Y3Rh9Sn3Si2 in P-62m
functional: r2SCAN
volume: 16.9 Å³/atom

CeGaTe2 in P21/m
functional: r2SCAN+rVV10
volume: 28.7 Å³/atom

gadolinium ditelluride in P4/nmm
functional: r2SCAN+rVV10
electrons per atom (filled shells, Gd 5d): 2.0
electrons per atom (filled shells, Gd 4f): 7.1
band centre from the Fermi level (filled shells, Gd 4f): -6.21 eV
electrons per atom (filled shells, Te 5s): 1.8
band centre from the Fermi level (filled shells, Te 5s): -11.65 eV
electrons per atom (filled shells, Te 5p): 4.4

Rb4NaCe3O8 in R-3m
functional: r2SCAN+U
states at the Fermi level per eV per atom of its element (Ce 5d): 0.008
states at the Fermi level per eV per atom of its element (Ce 4f): 3.84
states at the Fermi level per eV per atom of its element (O 2p): 0.007

C4H24B2MgN4 in P21212
functional: r2SCAN+rVV10 shifted to the HSE06 gap
onset of direct absorption at 1 per μm: 7.75 eV
theoretical onset above band gap: 0.14 eV
onset of direct absorption at 10 per μm: 8.02 eV
direct absorption at 589 nm: 0.00 per μm
efficiency of an ideal solar cell 0.5 μm thick by direct absorption: 0.0 %

Y4Si7 in Pmm2
functional: r2SCAN
energy of formation: -0.62 eV/atom

CdCo2Se4 in Fd-3m
functional: r2SCAN
electron density of states mass: 1.6 m_e
effective density of conduction states at 300 K: 5e+19 per cm³
distance to the next conduction band: 0.00 eV
hole mass: 2.1 m_e
hole density of states mass: 5.5 m_e
effective density of valence states at 300 K: 3.2e+20 per cm³

Ti2Pt2Ag in P4/mbm
functional: r2SCAN
sizes of spin moments (with spin-orbit coupling, Ti): 0.15 μB
net spin moment (with spin-orbit coupling): 0.35 μB per formula unit

AgPSe3F6 in C2/m
functional: r2SCAN+rVV10
hole mass (normal to the ab plane): 1.8 m_e
hole mass (along b): 5.2 m_e
hole mass (along a): 5.2 m_e

SrCuIn2 in Cmcm
functional: r2SCAN
unscreened plasma energy of free electrons: 4.53 eV
least unscreened plasma energy over polarisations: 4.13 eV
lowest plasmon: 11.02 eV
sunlight absorbed by an opaque piece: 40 %
daylight through a 10 nm film: 22 %
width of hyperbolic range: 0.00 eV

Li2ReF6 in P42/mnm
functional: r2SCAN
electron density of states mass: 26 m_e
effective density of conduction states at 300 K: 3.2e+21 per cm³
distance to the next conduction band of its spin: 0.00 eV
hole mass: 10 m_e
hole density of states mass: 9.3 m_e
effective density of valence states at 300 K: 7.1e+20 per cm³

Ca2Pt6P in C2/m
functional: r2SCAN
plasma frequency: 4.10 eV
rms Fermi velocity: 5.33 ×10⁵ m/s
resistivity times mean free path: 16.3 ×10⁻¹⁶ Ω m²
lowest plasma frequency: 3.55 eV
highest plasma frequency: 4.85 eV
resistivity times mean free path along best axis: 11.7 ×10⁻¹⁶ Ω m²

MgGa2F6 in C2/c
functional: r2SCAN
shear modulus: 20.6 GPa
Young's modulus: 50.5 GPa
Poisson ratio: 0.22
density: 3.47 g/cm³
hydrostatic bulk modulus: 23.4 GPa
universal anisotropy index: 2.2

Sc2CoPt9 in P4/mmm
functional: r2SCAN
shear modulus: 93.0 GPa
Young's modulus: 245 GPa
Poisson ratio: 0.32
density: 17.2 g/cm³
hydrostatic bulk modulus: 227 GPa
universal anisotropy index: 0.30

La3Sc2Sn3 in P63/mcm
functional: r2SCAN
quadrupole coupling size (Sc): 1.94 MHz
highest NQR line (Sc): 0.416 MHz
field gradient Vzz (Sn): -9.98 ×10²¹ V/m²
field gradient's asymmetry (Sn): 0.65

Na4Sc3NpS8 in R-3m
functional: r2SCAN
largest spin moment within a sphere: 3.51 μB

KBa2P in R3m
functional: r2SCAN+rVV10
nearest neighbours (Ba–P): 3.17 Å
nearest neighbours (K–K): 4.64 Å

Sc3Zr3PdTe2 in P-62m
functional: r2SCAN
electrons per atom (filled shells, Te 5s): 1.6
band centre from the Fermi level (filled shells, Te 5s): -13.05 eV
electrons per atom (filled shells, Te 5p): 4.3
band centre from the Fermi level (filled shells, Te 5p): -4.99 eV

Y2Sc3 in R-3m
functional: r2SCAN
resistivity times mean free path along worst axis: 22.1 ×10⁻¹⁶ Ω m²
spin polarisation of current: 0.0 %

HfZr2NbZn8 in R3m
functional: r2SCAN
states at Fermi level with spin-orbit coupling: 0.41 per eV per atom
cohesive energy with spin-orbit coupling: 3.25 eV/atom

ZnBeS2 in I-42d
functional: r2SCAN
volume: 16.8 Å³/atom

Zn3PI2Br in Pm
functional: r2SCAN+rVV10 shifted to the HSE06 gap
onset of direct absorption at 1 per μm: 3.00 eV
theoretical onset above band gap: 0.25 eV
onset of direct absorption at 10 per μm: 4.08 eV
direct absorption at 589 nm: 0.00 per μm
efficiency of an ideal solar cell 0.5 μm thick by direct absorption: 5.2 %

6H-cadmium iodide in P3m1
functional: r2SCAN+rVV10
shear modulus: 9.4 GPa
Young's modulus: 24.2 GPa
Poisson ratio: 0.28
density: 5.65 g/cm³
hydrostatic bulk modulus: 17.2 GPa
universal anisotropy index: 1.2
measured: CdI2 (CdI2 type, P-3m1): shear modulus = 8.51 GPa (298 K, Hill average from single-crystal constants, Brillouin scattering), Poisson's ratio = 0.305 (298 K, Hill average of single-crystal elastic constants, Brillouin scattering); CdI2 (phase not stated): bulk modulus = 17.4 GPa; CdI2 (α): density = 5.67 g/cm³

Y2Ni3PtGa4 in P-4m2
functional: r2SCAN
states at Fermi level with spin-orbit coupling: 0.58 per eV per atom

KInAs2O7 in P-1
functional: r2SCAN shifted to the HSE06 gap
refractive index at 589 nm (at 55° from a): 1.70
refractive index at 589 nm (at 30° from b): 1.70
refractive index at 589 nm (at 33° from c): 1.71

TiV2Ru in Immm
functional: r2SCAN
energy of formation: -0.40 eV/atom

Cm4VO4Se4 in C2/m
functional: r2SCAN shifted to the HSE06 gap
refractive index at 589 nm (at 7° from c): 2.43
refractive index at 589 nm (nearly perpendicular to the bc plane): 2.96
refractive index at 589 nm (along b): 3.05

C36H20F8N4O8 in P-1
functional: r2SCAN+rVV10
energy above hull: 308 meV/atom
cohesive energy: 5.32 eV/atom
density: 1.77 g/cm³

La2Y2Ag in I4/mmm
functional: r2SCAN
field gradient Vzz (Ag): -2.95 ×10²¹ V/m²
field gradient's asymmetry (Ag): 0.00

SrGaGe in P3m1
functional: r2SCAN
shear modulus: 39.0 GPa
Young's modulus: 92.9 GPa
Poisson ratio: 0.19
density: 5.10 g/cm³
hydrostatic bulk modulus: 48.1 GPa
universal anisotropy index: 0.45

C16H32Cl2Ga2N2O2 in P-1
functional: r2SCAN+rVV10
mean Bader basin volume (N): 13.1 Å³
mean Bader basin volume (H): 6.5 Å³
mean Bader basin volume (Ga): 12.3 Å³
mean Bader basin volume (C): 10.2 Å³
mean Bader basin volume (O): 15.2 Å³
mean Bader basin volume (Cl): 34.8 Å³

dititanium oxide in Cmcm
functional: r2SCAN
interband ε2 (3 eV): 15
interband ε2 (5 eV): 6.5